DFT results

Crystal	Space group	Method	Result
TaCuGe	Pnma	r2SCAN meta-GGA	density 12.05 g/cm3; E_hull (compound itself excluded from the hull) 35 meV per atom; cohesive energy of the solid 5.45 eV/atom; density of states at the Fermi level 0.07 per eV per atom
In2 P4 Sn1 Zn1	I-42m, no. 121	r2SCAN+rVV10	density 4.67 g/cm3; E_hull (compound itself excluded from the hull) 8 meV per atom; cohesive energy of the solid 3.38 eV/atom